Simulation summary

With DFT-r2SCAN, we obtain for La2Zn5Sn (Cmcm) an elastic constant C11 of 131 GPa, an elastic constant C12 of 39.6 GPa, an elastic constant C13 of 46.5 GPa, an elastic constant C22 of 131 GPa, an elastic constant C23 of 29.5 GPa and an elastic constant C33 of 146 GPa. Calculations on C₉H₂₁Bi (Pc) with r²SCAN+rVV10 yield an elastic constant C11 of 15.3 GPa, an elastic constant C12 of 5.8 GPa, an elastic constant C13 of 7.2 GPa, an elastic constant C22 of 15.4 GPa, an elastic constant C23 of 6.3 GPa and an elastic constant C33 of 14.5 GPa. With DFT-r2SCAN, we obtain for Ni2In-type SrH₂ an elastic constant C11 of 87.9 GPa, an elastic constant C12 of 48.4 GPa, an elastic constant C13 of 17.2 GPa, an elastic constant C33 of 53.3 GPa and an elastic constant C44 of 35.6 GPa. With DFT-r2SCAN, we obtain for Ga₃O₃N (P6̄) an elastic constant C11 of 205 GPa, an elastic constant C12 of 129 GPa, an elastic constant C13 of 96.3 GPa, an elastic constant C33 of 296 GPa and an elastic constant C44 of 38.1 GPa. With DFT-r2SCAN, we obtain for Pt₃Ge₂ (platinum germanide) (Pnma) an elastic constant C11 of 264 GPa, an elastic constant C12 of 182 GPa, an elastic constant C13 of 135 GPa, an elastic constant C22 of 314 GPa, an elastic constant C23 of 148 GPa and an elastic constant C33 of 213 GPa. With DFT-r2SCAN, we obtain for RhGeS (P2₁) an elastic constant C46 of -19.1 GPa. Calculations on TlSrTaS₄ (thallium strontium tantalum sulfide) (P2₁/m) with r²SCAN+rVV10 (remark: elastically unstable) yield an elastic constant C44 of 6.5 GPa, an elastic constant C55 of 15.6 GPa, an elastic constant C66 of -4.0 GPa, an elastic constant C15 of -11.0 GPa, an elastic constant C25 of -1.0 GPa and an elastic constant C35 of 3.2 GPa. With r²SCAN+U, we obtain for KNaMnSi₄O₁₀ (P1̄) an elastic constant C24 of 11.9 GPa, an elastic constant C25 of 6.6 GPa, an elastic constant C26 of -4.1 GPa, an elastic constant C34 of 3.2 GPa, an elastic constant C35 of 13.8 GPa and an elastic constant C36 of -6.4 GPa. Calculations on manganochromite (MnCr₂O₄) with r²SCAN+U yield an elastic constant C11 of 252 GPa, an elastic constant C12 of 155 GPa and an elastic constant C44 of 90.9 GPa. With r²SCAN+U, we obtain for Na3Co2SbO6 (C2/m) an elastic constant C11 of 233 GPa, an elastic constant C12 of 93.8 GPa, an elastic constant C13 of 48.8 GPa, an elastic constant C22 of 236 GPa, an elastic constant C23 of 48.1 GPa and an elastic constant C33 of 184 GPa. With r²SCAN+rVV10, we obtain for C₈H₁₀BrN₃O₂ (Cc) an elastic constant C44 of 4.6 GPa, an elastic constant C55 of 7.3 GPa, an elastic constant C66 of 3.0 GPa, an elastic constant C15 of -3.3 GPa, an elastic constant C25 of -1.1 GPa and an elastic constant C35 of -0.7 GPa. With DFT-r2SCAN, we obtain for intermetallic TiAl (Pmma) an elastic constant C11 of 220 GPa, an elastic constant C12 of 77.6 GPa, an elastic constant C13 of 55.6 GPa, an elastic constant C22 of 194 GPa, an elastic constant C23 of 72.7 GPa and an elastic constant C33 of 211 GPa. With DFT-r2SCAN, we obtain for NaLiB₄O₇ (Fdd2) an elastic constant C44 of 66.6 GPa, an elastic constant C55 of 49.4 GPa and an elastic constant C66 of 62.2 GPa. With DFT-r2SCAN, we obtain for Ba₂AgBiO₆ (barium silver bismuth oxide) (C2/m) an elastic constant C46 of -14.2 GPa. Calculations on Pt2Ag2Au5 (P-1) with DFT-r2SCAN yield an elastic constant C24 of 0.5 GPa, an elastic constant C25 of 10.2 GPa, an elastic constant C26 of 0.7 GPa, an elastic constant C34 of 4.0 GPa, an elastic constant C35 of 1.2 GPa and an elastic constant C36 of 2.3 GPa. Calculations on intermetallic BaMg₃Al₂ (C2/m) with DFT-r2SCAN yield an elastic constant C46 of -0.3 GPa. Calculations on Sr₂Ca₂Zn₃Si₅ (strontium calcium zinc silicide) (P6̄m2) with DFT-r2SCAN yield an elastic constant C11 of 131 GPa, an elastic constant C12 of 43.3 GPa, an elastic constant C13 of 23.9 GPa, an elastic constant C33 of 88.7 GPa and an elastic constant C44 of 40.1 GPa. With DFT-r2SCAN, we obtain for Rb₄SrPu₃O₁₂ (rubidium strontium plutonium oxide) (Im3̄m) an elastic constant C11 of 201 GPa, an elastic constant C12 of 44.9 GPa and an elastic constant C44 of 41.2 GPa. Calculations on C₁₂H₈AgF₆N₆P (P1̄) with r²SCAN+rVV10 yield an elastic constant C45 of 0.5 GPa, an elastic constant C46 of -8.6 GPa and an elastic constant C56 of -2.3 GPa. Calculations on Ba₂GeAs₂ (P2₁/c) with r²SCAN+rVV10 yield an elastic constant C11 of 73.8 GPa, an elastic constant C12 of 25.1 GPa, an elastic constant C13 of 15.2 GPa, an elastic constant C22 of 68.5 GPa, an elastic constant C23 of 19.9 GPa and an elastic constant C33 of 90.0 GPa. With DFT-r2SCAN, we obtain for SrZnS₂ (strontium zinc sulfide) (Pnma) an elastic constant C11 of 65.8 GPa, an elastic constant C12 of 25.7 GPa, an elastic constant C13 of 27.2 GPa, an elastic constant C22 of 112 GPa, an elastic constant C23 of 29.8 GPa and an elastic constant C33 of 70.4 GPa. Calculations on C₁₆H₂₀MnN₆O₈ (P1̄) with r²SCAN+rVV10 yield an elastic constant C45 of -7.6 GPa, an elastic constant C46 of -1.3 GPa and an elastic constant C56 of 1.2 GPa. With r²SCAN+U, we obtain for CaAgNiF₆ (calcium silver nickel fluoride) (C2/c) an elastic constant C44 of 29.2 GPa, an elastic constant C55 of 30.0 GPa, an elastic constant C66 of 26.0 GPa, an elastic constant C15 of 5.0 GPa, an elastic constant C25 of 2.0 GPa and an elastic constant C35 of 6.3 GPa. Calculations on GdScS3 (Pnma) with DFT-r2SCAN yield an elastic constant C44 of 23.5 GPa, an elastic constant C55 of 48.2 GPa and an elastic constant C66 of 49.0 GPa.